Simulation summary

crystal; space group; case; functional; remark; result
free-standing (101) slab of nonpolar orthorhombic (Pbcn) Hf0.5Zr0.5O2 with 5 cation layers; -; clean slab, Hf and Zr on alternating planes, indexed to a 4.9 × 5.7 × 5.2 Å bulk cell; r2SCAN+rVV10; not checked against measurements; ΔE_bulk of the parent phase relative to the m-phase (P21/c) 131.9 meV per cation
bare Ru(0001) surface; -; "HfCl4 adsorbed on a full inhibitor layer of ethanol (bound by EtOH → C2H5O* + ½ H2; 5.7 per nm²), cell footprint 1.57 nm², gas pressure set to 10 Pa"; transition-state theory on r2SCAN+rVV10; "not checked against measurements; it binds more strongly between the inhibitors; with estimated vibrations"; log10 of the equilibrium fractional coverage of the molecular (non-dissociated) precursor state at 250 °C, ignoring its reactions -11.3
N dangling bond with three Ga back bonds close to the interface of Al2SiO5 on (0001) GaN; -; 1.1 Å into the GaN from interface 2, the N face, (000-1), of GaN against Al2SiO5, total charge +1, reaction: among the atoms of N-H + H on an anion, a step that breaks N-H, Al-O, O-H, O-Al, Al-O and Al-O and forms N-H, Al-O, O-Al, Al-O, O-Al and O-H; HISS + transition-state theory with a kT/h prefactor; "one path at one site in one model; a more direct path may be much lower; an end point may not be fully relaxed; more than one step, with one saddle converged; not checked against measurements"; "zero-point-corrected log10 of the reverse reaction rate in s⁻¹ at 125 °C -19.9; zero-point-corrected log10 of the reverse reaction rate in s⁻¹ at 400 °C -6.2"
N occupying the oxygen site in amorphous 1:4:1 In-Ga-Zn oxide; -; O site, d(Ga–O) = 1.88, 1.89, 2.00 Å in the defect-free cell, E_F = E_CBM, chemical potentials from ½N2 and ½O2; DD-PBE0; "a learned potential made the glass; not checked against measurements, and a related check on crystals missed; a single hole may be bound too weakly; one site in one model; may include the glass's own relaxation"; ΔE_f (charge 0) 5.05 eV
gaseous IrHF2; -; name: difluorohydridoiridium; CCSD(T)//ωB97X-D3(BJ); not checked against measurements; "vertical ionization potential 10.50 eV; adiabatic ionization energy 10.45 eV; E(neutral) − E(anion) with both at the neutral equilibrium geometry 2.10 eV; adiabatic electron affinity (EA_a) 2.45 eV; anion vertical detachment energy 2.76 eV"
Co native oxide surface model: wurtzite CoO(0001), 5.7 OH/nm², all bridging; -; "HfCl4 adsorbed on a full inhibitor layer of acetylacetone (enol) (bound by Hacac + OH* → C5H7O2* + H2O; 2.8 per nm²), supercell area of 1.40 nm²"; rev-vdW-DF2//r2SCAN+rVV10; "not checked against measurements; includes a rearrangement of the surface; this method nearly closes the oxide's gap"; E_ads of the molecule (negative = bound) -1.89 eV
the gas-phase reaction Ga(OiPr) → Ga + OiPr; -; -; PBE0-D3(BJ); not checked against measurements; "BDE at 298 K 386.1 kJ/mol; molar reaction entropy Δ_rS_m at 298 K and 1 bar 116 J/(mol K)"
a-InGaZnO (In:Ga:Zn = 2:1:1); -; "In atom (bonded to 5 O; 3.68 Å from the defect) at interstitial H (charge -1; as H on metal; nearest metals Ga at 1.9 Å, In at 2.0 Å, Zn at 2.5 Å, In at 3.0 Å and In at 3.1 Å)"; r²SCAN; "not checked against measurements; a learned potential made the glass; usually not the lowest form at this charge; without the cell's charged background, about 0.2 eV higher per unit of positive charge; with the core hole its sign may differ"; "ΔE_B(In 1s, initial state) with respect to the pristine-film In average 0.17 eV; initial-state ΔBE(In 1s) vs. the same atom without the defect -0.05 eV"
OH⁻ formation from Ge(OH)3 by gas-phase DEA with loss of neutral Ge(OH)2; -; -; r2SCAN-D4//ωB97X-D3(BJ); not checked against measurements; thermochemical threshold at 0 K 0.56 eV
gaseous [LiCl]2; -; name: lithium chloride dimer; ωB97M-V//ωB97X-D3(BJ); the ion is at best metastable; "weight of Li-centered 2s orbitals in the rearranged anion's excess-electron orbital 85 %; excess-electron MO character beyond the occupied free-atom AO shells in the rearranged anion 12 %; root-mean-square (RMS) radius of the attached electron's orbital in the structurally rearranged anion 2.9 Å"
isolated Zn atom on substrate-free 1T-PtSe2 single layer with a cross-layer Se vacancy pair on nearest-neighbour top and bottom sites; -; adsorption site, 46-atom periodic sheet; HSE06+rVV10 on r2SCAN+rVV10 geometries; -; "HOMO energy referenced to vacuum at the atom-bearing face -5.48 eV; lowest unoccupied level relative to vacuum on the atom side -4.81 eV"
amorphous InGaZnO4 of low density (5.53 g/cm³); -; "In atom (with a share of the trapped electrons; neighbours O at 2.16, 2.16, 2.20 and 2.25 Å; nearest metal Ga at 2.65 Å; 1.69 Å from the defect) at an O vacancy (charge 0; the missing O was bonded to 3 In and 1 Ga; nearest metals In at 1.7 Å, Ga at 1.8 Å, In at 2.4 Å, In at 2.6 Å and Zn at 3.3 Å)"; LAK on r2SCAN geometries; "such values missed their lab check, which had only other elements; a learned potential made the glass"; "¹¹⁵In NQCC (C_Q) 244 MHz; EFG asymmetry parameter η 0.48"
beta-Ga2O3; C2/m; interstitial oxygen paired with a silicon atom occupying a gallium lattice site, charge -1, on the Ga site with 4 O at 1.84 to 1.87 Å, atom: Si with 5 O at 1.70 to 1.78 Å, part of the defect; r2SCAN ΔSCF; "such values missed their lab check; the frozen core may make Si's shifts 10 to 20% too large"; "Si 2p BE shift referenced to the silicon-on-gallium defect with charge +1 -1.08 eV; initial-state term of ΔE_B(Si 2p) (reference: Si on the Ga site, defect charge +1) -0.93 eV; final-state contribution to the Si 2p core-level shift relative to Si on the Ga site in charge state +1 -0.15 eV"
bare monoclinic HfO2(-111); -; one impact of a neutral 25 eV Ne atom, incident along the normal, aimed at a point 0.1 Å from the highest Hf atom, on a line that passes 1.69 Å from O at the top and 0.10 Å from Hf 0.9 Å below the top, slab at 0 K, depths below the host's highest atom, negative above it; r2SCAN molecular dynamics; one trajectory, not a mean; "potential energy change ΔV at 27.3 fs along the trajectory 1.48 eV; potential energy change ΔV at 32.5 fs along the trajectory 1.69 eV; potential energy change ΔV at 37.7 fs along the trajectory 2.27 eV; potential energy change ΔV at 80.3 fs along the trajectory 5.52 eV; potential energy change ΔV at 122.3 fs along the trajectory 6.09 eV"
fluorosilicate glass (SiOF) with 7% F (modelled as Si36F8O68); -; reaction Si-O + HCl → Si-Cl + H-O of one molecule with one Si-O bond, mean over 3 typical bonds; r2SCAN on r2SCAN+rVV10 geometries; "the same calculation in r2SCAN+rVV10 missed its lab check on reaction energies; the glass is a bond-switching model; at some sites the attacked bond doesn't fully break"; Δ_rE relative to the infinitely separated molecule and glass, negative if exoergic 1.19 eV
Ge–Si bond oxidation in GeH(SiH3)2-SiH3 (SiGe model cluster) by aqueous HO2⁻; -; stepwise oxidation mechanism, 3 additional explicit waters, etchant concentration 1 mol/L; r2SCAN-D4/SMD//B3LYP-D4; "this method missed its lab check; ωB97M-V's barriers for Ge and SiGe are far above those from measured etch rates"; "effective activation Gibbs energy at 25 °C (maximum rise above the lowest preceding minimum, reactants included) 35.5 kJ/mol; log10(k_Eyring/s⁻¹) per bond at 25 °C with 1 mol/L etchant 6.6"